Computed values

compound, symmetry, case, method, remark, result
trigonal Sn4CuAu3, "P-3m1, no. 164", -2% (0001) biaxial strain, PBE+D3, -, total density of states (TDOS) at E_F 0.354 states/eV per atom
hexagonal LaVSe4, "P-6m2, no. 187", -, PBE+D3(BJ), doubtful, total density of states (TDOS) at E_F 0.636 states/eV per atom
tetragonal MnFePt2, "P4/mmm, no. 123", -, PBEsol, not the ground state; doubtful, total density of states (TDOS) at E_F 1.256 states/eV per atom; mean Fermi speed 2.946 10⁵ m/s
Fe3Cu4In, Pmmm, on the lattice of Fe3Rh4In, PBEsol, -, total density of states (TDOS) at E_F 0.883 states/eV per atom; near-E_F spin polarization -62.94 %; maximum site-projected spin moment 2.820 μ_B
orthorhombic Mg6LaCu, "Amm2, no. 38", under 1.5 GPa, PW91, -, total density of states (TDOS) at E_F 0.380 states/eV per atom
C54 TiSi2, -, -, PBEsol, -, total density of states (TDOS) at E_F 0.385 states/eV per atom
tetragonal Ti2Fe4SnC, "P4/mmm, no. 123", -, LDA, -, total density of states (TDOS) at E_F 0.226 states/eV per atom
orthorhombic TiSiTe2, "Pmm2, no. 25", under 3 GPa, PBE, -, total density of states (TDOS) at E_F 0.516 states/eV per atom
cubic Ta4Ge3C, "P-43m, no. 215", -, SCAN, -, total density of states (TDOS) at E_F 0.456 states/eV per atom
monoclinic CoNiGeSi, "P2_1, no. 4", -1% (100) biaxial strain, PW91, -, total density of states (TDOS) at E_F 0.480 states/eV per atom
Pt, Fm-3m, -, BLYP, -, total density of states (TDOS) at E_F 2.295 states/eV per atom; mean Fermi speed 3.558 10⁵ m/s
BaSnO2S, P4/mmm, at 10 GPa, WC, -, total density of states (TDOS) at E_F 0.080 states/eV per atom
cubic BePr3PSe4, "P-43m, no. 215", -, r²SCAN, -, total density of states (TDOS) at E_F 2.575 states/eV per atom; near-E_F spin polarization 98.86 %; maximum site-projected spin moment 1.924 μ_B
rock salt TaC, -, "ε_[111] = -0.75%, uniaxial", PBE, -, "total density of states (TDOS) at E_F 0.320 states/eV per atom; mean Fermi speed 9.625 10⁵ m/s; σ (uniaxial, tension positive) -3.230 GPa"
hexagonal GdCu5, -, -, PBEsol, -, total density of states (TDOS) at E_F 0.623 states/eV per atom; near-E_F spin polarization 7.54 %
orthorhombic CuSbH4, "Cmmm, no. 65", -, rev-vdW-DF2, -, total density of states (TDOS) at E_F 0.200 states/eV per atom